{"formula": "amorphous SiO2 with a surface OH concentration of 4.1 per nm²", "case": "reaction O-Si(nPr)(OMe)2* + H2O → O-Si(nPr)(OH)(OMe)* + MeOH (co-reactant's ligand exchange; following O-H* + Si(nPr)(OMe)3 → O-Si(nPr)(OMe)2* + MeOH; the grafted Si is bonded to one O of the surface), periodic surface cell, 1.45 nm²", "xc": "ωB97M-V//r2SCAN+rVV10", "remark": "r2SCAN+rVV10 missed its lab check on barriers; one patch of a glass that a learned potential made", "activation barrier (from the adsorbed state) [eV]": 1.08, "transition-state energy (relative to the separated reactants) [eV]": 0.75, "reverse barrier (from the adsorbed products) [eV]": 0.90, "overall barrier (largest rise from any state to a later one, desorption included) [eV]": 1.08}
{"formula": "silicon (100)-(2×1) with a single hydrogen on each dimer atom", "case": "etch step (*Ge)(*Si)(*SiH)SiH + HCl(g) → (*Si)(*SiH)SiHCl + *GeH (HCl breaking the Si-Ge back bond; Ge in place of one of the site's Si neighbours), 1.18 nm^2 surface supercell", "xc": "RPBE//r2SCAN+rVV10", "remark": "r2SCAN+rVV10 missed its lab check on barriers; a lower path may exist", "activation barrier (from the adsorbed state) [eV]": 1.59, "transition-state energy (relative to the separated reactants) [eV]": 1.73, "reverse barrier [eV]": 1.37, "overall barrier (largest rise from any state to a later one) [eV]": 1.73}
{"formula": "H-covered Si(001)-2×1 with unrebonded SB steps", "case": "reaction H* + H* → H2(g) (recombinative desorption) at two neighbouring atoms of a step's edge (Si-H and Ge-H), 4.73 nm² cell", "xc": "RPBE//r2SCAN+rVV10", "remark": "r2SCAN+rVV10 missed its lab check on barriers; a spin crossing wasn't calculated; a state with two lone dangling bonds may have a lower, spin-polarized form", "activation barrier [eV]": 1.96, "reverse barrier (from the adsorbed products) [eV]": 0.06}